When an isolated neutral Mg–Ge atom pair (lowest-energy state found, separate α and β spatial orbitals) is calculated with scalar-relativistic r2SCAN, the mean-square total spin ⟨S²⟩ at a distance of 1.1 Å is 2.01, the mean-square total spin ⟨S²⟩ at a distance of 1.2 Å is 2.01, the mean-square total spin ⟨S²⟩ at a distance of 1.3 Å is 2.01, the mean-square total spin ⟨S²⟩ at a distance of 1.4 Å is 2.01, the mean-square total spin ⟨S²⟩ at a distance of 1.5 Å is 2.10 and the mean-square total spin ⟨S²⟩ at a distance of 1.6 Å is 2.12.